Simulation summary

Crystal & Symmetry & Case & Method & Remark & Result \\
\hline
intermetallic TaRh(101) slab & P4/mmm, No. 123 & 4.6 Å thick film & r2SCAN+SOC & - & average DOS within approximately ±0.2 eV of the Fermi level 1.184 states/eV per atom \\
Y3PSe2 & P-3m1 & - & rev-vdW-DF2 & - & average DOS within approximately ±0.2 eV of the Fermi level 0.407 states/eV per atom \\
intermetallic AuCu3In & Imma, No. 74 & - & hybrid DFT (HSE06) & - & average DOS within approximately ±0.2 eV of the Fermi level 0.237 states/eV per atom \\
intermetallic Ta5Mo4Ni(110) slab & P4/mmm, No. 123 & 4.5 Å thick film & DFT-PBEsol & - & average DOS within approximately ±0.2 eV of the Fermi level 1.105 states/eV per atom \\
intermetallic Pt5Cu & P4/mmm, No. 123 & - & hybrid DFT (HSE06) & - & average DOS within approximately ±0.2 eV of the Fermi level 1.026 states/eV per atom \\
BaLaTe2 (barium lanthanum telluride) & R-3m, No. 166 & (10-10) face, 6.7 Å thick film & hybrid DFT (HSE06) & - & average DOS within approximately ±0.2 eV of the Fermi level 0.551 states/eV per atom \\
Pt2Te (platinum telluride) & P63/mmc, No. 194 & (0001) face, 4.3 Å thick film & DFT-PBEsol & - & average DOS within approximately ±0.2 eV of the Fermi level 0.719 states/eV per atom \\
CaTiIr2Ge (calcium titanium iridium germanide) & I-4m2, No. 119 & (100) face, 6.0 Å thick film & hybrid DFT (HSE06) & - & average DOS within approximately ±0.2 eV of the Fermi level 0.335 states/eV per atom \\
intermetallic MgY2Sc & P4mm, No. 99 & - & DFT (LDA) & - & average DOS within approximately ±0.2 eV of the Fermi level 1.552 states/eV per atom; ⟨v_F⟩ 1.935 10⁵ m/s \\
LaRhGa & - & (10-10) film, about 12 Å thick (on the ordered crystal's own axes) & hybrid DFT (HSE06) & - & average DOS within approximately ±0.2 eV of the Fermi level 0.589 states/eV per atom \\
B1 neptunium monoselenide(110) slab & - & 8.0 Å thick film & LDA+SOC & - & average DOS within approximately ±0.2 eV of the Fermi level 3.274 states/eV per atom; maximum local spin moment 3.607 Bohr magnetons; largest orbital moment magnitude on any atom 3.876 Bohr magnetons \\
CoGaGe (cobalt gallium germanide) & F-43m, No. 216 & (110) face, 7.9 Å thick film & DFT-PBEsol & - & average DOS within approximately ±0.2 eV of the Fermi level 0.718 states/eV per atom \\
intermetallic TaPd3(001) slab & Pmmn, No. 59 & 4.8 Å thick film & r2SCAN+SOC & doubtful & average DOS within approximately ±0.2 eV of the Fermi level 0.606 states/eV per atom \\
intermetallic V3Ru4Ni(100) slab & I4/mmm, No. 139 & 10.5 Å thick film & r2SCAN+rVV10 & - & average DOS within approximately ±0.2 eV of the Fermi level 0.954 states/eV per atom \\
Hf2Se3 (hafnium selenide) & C2/c, No. 15 & (010) face, 22.3 Å thick film & DFT (r2SCAN) & - & average DOS within approximately ±0.2 eV of the Fermi level 0.477 states/eV per atom \\
intermetallic Sr2PtIn6(10-10) slab & P-3m1, No. 164 & 22.8 Å thick film & hybrid DFT (HSE06) & - & average DOS within approximately ±0.2 eV of the Fermi level 0.448 states/eV per atom \\
intermetallic ScPd2Cu & - & thin (100)-oriented layer, approximately 10 Å in thickness, {110}-oriented in the parent tetragonal frame, manganese in place of the outermost copper & hybrid DFT (HSE06) & - & average DOS within approximately ±0.2 eV of the Fermi level 0.430 states/eV per atom; spin polarization ratio near the Fermi energy -8.50 %; maximum local spin moment 4.575 Bohr magnetons \\
intermetallic Ta2AuAl(100) slab & I4/mmm, No. 139 & 3.9 Å thick film & DFT-PBEsol & - & average DOS within approximately ±0.2 eV of the Fermi level 1.090 states/eV per atom \\
CaPdIn2 & Cmcm & (001) surface, 15.5 Å film & hybrid DFT (HSE06) & - & average DOS within approximately ±0.2 eV of the Fermi level 0.466 states/eV per atom \\
Pr2BiO2 & I4/mmm & - & DFT-PBEsol & - & average DOS within approximately ±0.2 eV of the Fermi level 2.854 states/eV per atom; spin polarization ratio near the Fermi energy 93.65 %; maximum local spin moment 1.782 Bohr magnetons \\
WC-type hafnium monosulfide(11-20) slab & P-6m2, No. 187 & 11.7 Å thick film & DFT (r2SCAN) & - & average DOS within approximately ±0.2 eV of the Fermi level 0.564 states/eV per atom \\
CaCuAs (calcium copper arsenide) & I41md, No. 109 & - & hybrid DFT (HSE06) & - & average DOS within approximately ±0.2 eV of the Fermi level 0.101 states/eV per atom \\
CaMnFeSi2 (calcium manganese iron silicide) & I-4m2, No. 119 & - & BLYP & - & average DOS within approximately ±0.2 eV of the Fermi level 0.543 states/eV per atom; spin polarization ratio near the Fermi energy -20.08 %; maximum local spin moment 2.158 Bohr magnetons \\
intermetallic CaGaAl2 & - & thin (001)-oriented layer, ~11 Å thick, indexed on the ordered crystal's axes, outermost Al replaced by Mg & DFT-PBEsol & doubtful & average DOS within approximately ±0.2 eV of the Fermi level 0.355 states/eV per atom \\